We ran B2GP-PLYP-D3(BJ)//ωB97X-D3(BJ) on the gas-phase ion-pair formation e⁻ + BMe3(PMe3) → BMe2(PMe3)⁺ + CH3⁻ + e⁻ (remark: not checked against measurements) and found that its thermochemical threshold energy at 0 K is 8.31 eV.

When the gas-phase dissociative electron attachment e⁻ + GeCl2(OMe2) → GeCl(OMe2) + Cl⁻ is calculated with CCSD(T)//ωB97X-D3(BJ) (remark: not checked against measurements), the thermochemical threshold energy at 0 K is 0.59 eV.

We ran B2GP-PLYP-D3(BJ)//ωB97X-D3(BJ) on the gas-phase dissociative ionization e⁻ + MoO2(NH2)(iPr-amd) → MoO2(NH2)⁺ + iPr-amd + 2 e⁻ (iPr-amd: N,N'-diisopropylacetamidinato) (remark: not checked against measurements) and found that its thermochemical threshold energy at 0 K is 12.45 eV.

We ran PBE0-D3(BJ)//ωB97X-D3(BJ) on the gas-phase ion-pair formation e⁻ + NMe2Pr → nPr⁻ + NMe2⁺ (rearranged) + e⁻ (parent molecule: N,N-dimethylpropylamine) (remark: not checked against measurements) and found that its thermochemical threshold energy at 0 K is 9.19 eV.

We ran PBE0-D3(BJ)//ωB97X-D3(BJ) on the gas-phase dissociative ionization e⁻ + Hf(NH2)2(NMe2)2 → Hf(NH2)2(NMe2) + NMe2⁺ (rearranged) + 2 e⁻ (remark: not checked against measurements) and found that its thermochemical threshold energy at 0 K is 9.76 eV.

We ran ωB97M-V//ωB97X-D3(BJ) on the gas-phase ion-pair formation e⁻ + BPhCl2 → BCl2⁺ + Ph⁻ + e⁻ (remark: not checked against measurements) and found that its thermochemical threshold energy at 0 K is 11.27 eV.

We ran B2GP-PLYP-D3(BJ)//ωB97X-D3(BJ) on the electron-impact fragmentation of Cr(CO)5(PF3) gas into the anion Cr(CO)4(PF3)⁻ and the cation CO⁺ (remark: not checked against measurements; spin-contaminated) and found that its thermochemical threshold energy at 0 K is 13.79 eV.

We ran ωB97M-V//ωB97X-D3(BJ) on the gas-phase dissociative electron attachment e⁻ + Ni(OH)(hfac) → Ni(hfac) + OH⁻ (hfac: hexafluoroacetylacetonato) (remark: not checked against measurements) and found that its thermochemical threshold energy at 0 K is 1.66 eV.

We ran CCSD(T)//ωB97X-D3(BJ) on the gas-phase dipolar dissociation e⁻ + BCl3(py) → BCl3⁻ + py⁺ + e⁻ (py: pyridine) (remark: not checked against measurements) and found that its thermochemical threshold energy at 0 K is 9.86 eV.

When the gas-phase dissociative ionization e⁻ + GaH2(SMe) → GaH2 + SMe⁺ (rearranged) + 2 e⁻ is calculated with PBE0-D3(BJ)//ωB97X-D3(BJ) (remark: not checked against measurements), the thermochemical threshold energy at 0 K is 11.49 eV.

We ran CCSD(T)//ωB97X-D3(BJ) on the gas-phase electron–PH2(NiPr2) collision process yielding the PH(NiPr2)⁺ fragment ion, a neutral H atom and 2 free electrons (remark: not checked against measurements) and found that its thermochemical threshold energy at 0 K is 9.36 eV.

When the gas-phase dissociative electron attachment e⁻ + YCl3(PMe3) → YCl2(PMe3)⁻ (as loosely held pieces) + Cl is calculated with r2SCAN-D4//ωB97X-D3(BJ) (remark: not checked against measurements; a ground state's spin is unsure), the thermochemical threshold energy at 0 K is 5.37 eV.

When the gas-phase dissociative ionization e⁻ + BMe3(NHMe2) → BMe2(NHMe2) + CH3⁺ + 2 e⁻ is calculated with ωB97M-V//ωB97X-D3(BJ) (remark: not checked against measurements), the thermochemical threshold energy at 0 K is 13.91 eV.

When the gas-phase ion-pair formation e⁻ + Pt(MeCp)Me2(NH2) → PtMe2(NH2)⁺ + MeCp⁻ + e⁻ is calculated with B2GP-PLYP-D3(BJ)//ωB97X-D3(BJ) (remark: not checked against measurements), the thermochemical threshold energy at 0 K is 8.37 eV.

We ran ωB97M-V//ωB97X-D3(BJ) on the gas-phase dissociative ionization e⁻ + SeCl(NEt2) → Se(NEt2)⁺ + Cl + 2 e⁻ (remark: not checked against measurements) and found that its thermochemical threshold energy at 0 K is 10.06 eV.

When gas-phase negative ion formation via e⁻ + TaClBr4 → TaClBr3 + Br⁻ is calculated with CCSD(T)//ωB97X-D3(BJ) (remark: not checked against measurements), the thermochemical threshold energy at 0 K is -0.44 eV.